We ran HSE12 on a Ge-for-As substitution (Ge_As) in ordered TaAs0.4P0.6 (space group P-6m2) (on 1 of 6 sublattice sites) and found that its density of electronic states g(E) within roughly 0.4 eV on either side of the Fermi level is 0.161 states/eV per atom. When Sb substituting for Ir in Ti3IrO (space group I4/mcm) (1 in 8) is calculated with GGA-PBEsol, the density of electronic states g(E) within roughly 0.4 eV on either side of the Fermi level is 0.838 states/eV per atom. We ran MGGAC on HfTiPt2Se6Te2 (space group P1) (remark: doubtful: the average over energy may be far from the value at the Fermi level itself, and can even change the other way) and found that its density of electronic states g(E) within roughly 0.4 eV on either side of the Fermi level is 0.165 states/eV per atom. We ran r2SCAN+SOC on Hf3Ta2NbC6 (space group P-3m1) and found that its density of electronic states g(E) within roughly 0.4 eV on either side of the Fermi level is 0.267 states/eV per atom.